First-principles data

With PBEsol, we obtain for a 2D form of As2Se3 a mean distance to the closest neighbouring atom of 2.401 angstrom, a distance between the outermost atomic planes of 2.937 angstrom, a unit-cell parameter a of 4.145 angstrom, a lattice parameter b of 12.02 angstrom and a ⟨dNN⟩ (Se site, 2-fold coordination) of 2.438 angstrom.

Calculations on monoclinic ordered PtS0.75Se0.75Te0.5 [Pm] ([010] axis strained by +1.6%, remaining dimensions unchanged) with PBEsol yield a mean distance to the closest neighbouring atom of 2.471 angstrom, a smallest first-neighbour distance of platinum of 2.387 angstrom and a longest Pt bond length in the first coordination shell of 2.675 angstrom.

Calculations on tetragonal ScYN2 [P4/mmm] (at the lattice parameters of ScInN2) with PBEsol yield a mean distance to the closest neighbouring atom of 2.275 angstrom and a ⟨dNN⟩ (Y site, 6-fold coordination) of 2.283 angstrom.

Calculations on CrTaTe4 [P2/m] (+2% uniaxial strain along [010], other dimensions held) with rev-vdW-DF2 yield a mean distance to the closest neighbouring atom of 2.733 angstrom, a smallest first-neighbour distance of tantalum of 2.771 angstrom and a longest Ta bond length in the first coordination shell of 2.812 angstrom.